DFT results

Q: What does DFT (r2SCAN) give for a Hf monovacancy in polar orthorhombic HfO₂ in Pca2₁, #29 (net magnetization 1 μB (q = -1), 0 μB (q = -2))?
A: The mass-weighted atomic displacement between the relaxed -1 and -2 charge states is 2.87 amu^½ Å and the largest shift in atomic position between the relaxed -1 and -2 charge states is 0.23 Å.

Task: estimate the hybrid DFT (HSE06) result for the Si self-interstitial in alpha-quartz SiO₂ (μ_tot(q = +4) = 0 μB, μ_tot(q = +3) = 1 μB, q = +3 in a metastable atomic configuration) (remark: one charge is never the lowest (negative U); an unsure charge correction).
Answer: mass-weighted atomic displacement between the relaxed +4 and +3 charge states 7.17 amu^½ Å and largest shift in atomic position between the relaxed +4 and +3 charge states 0.65 Å

Q: What does DD-r²SCAN give for Pt in an interstitial position in β-Si₃N₄ (net magnetization 1 μB (q = +1), 0 μB (q = 0))?
A: The mass-weighted atomic displacement between the relaxed +1 and 0 charge states is 10.04 amu^½ Å and the largest shift in atomic position between the relaxed +1 and 0 charge states is 0.69 Å.

Q: What does hybrid DFT (HSE06) give for Sb on Ge's site next to a vacancy of Ge in diamond-cubic Ge in Fd-3m (net spin 2 μB at charge -1 and 1 μB at charge -2) (remark: the spin is unsure; depends on the cell's size)?
A: The mass-weighted atomic displacement between the relaxed -1 and -2 charge states is 2.06 amu^½ Å and the largest shift in atomic position between the relaxed -1 and -2 charge states is 0.09 Å.

Q: What does DFT (r2SCAN) give for the vacancy-Bi pair (V_Si–Bi_Si) in diamond cubic Si (net magnetization 1 μB (q = 0), 2 μB (q = -1)) (remark: the spin is unsure; may be a broken-symmetry spin state)?
A: The mass-weighted atomic displacement between the relaxed 0 and -1 charge states is 1.82 amu^½ Å and the largest shift in atomic position between the relaxed 0 and -1 charge states is 0.13 Å.

Task: estimate the DFT (r2SCAN) result for interstitial Pt in 4H-SiC in P63mc (net spin 1 μB at charge -1 and 0 μB at charge -2).
Answer: mass-weighted atomic displacement between the relaxed -1 and -2 charge states 1.43 amu^½ Å and largest shift in atomic position between the relaxed -1 and -2 charge states 0.11 Å